DFT results

Calculations on LuAlF6 (P2_1/c, monoclinic) with r2SCAN meta-GGA yield a formation enthalpy of -4.10 eV/atom. With r2SCAN meta-GGA, we obtain for La2YbTh2 (R-3m, rhombohedral) a formation enthalpy of 0.02 eV/atom. With r2SCAN+rVV10, we obtain for PdSbAs (P2_13, cubic) a formation enthalpy of -0.35 eV/atom. Measurements on NaH (Fm-3m) find a formation enthalpy of -56.275 kJ/mol (298.15 K). Calculations on sodium hydride (NaH) (F-43m, cubic) with r2SCAN+rVV10 yield a formation enthalpy of -0.22 eV/atom. Calculations on Li12BaSn (Fm-3c, cubic) with r2SCAN meta-GGA yield a formation enthalpy of -0.10 eV/atom. With r2SCAN+rVV10, we obtain for BiBr2Cl (C2/m, monoclinic) a formation enthalpy of -0.94 eV/atom. Calculations on NdVO4 (I41/amd) with r2SCAN meta-GGA yield a formation enthalpy of -3.25 eV/atom. With GGA-PBE, we obtain for Ba2ZnAlGe2 (P-6m2, hexagonal) a formation enthalpy of -0.49 eV/atom.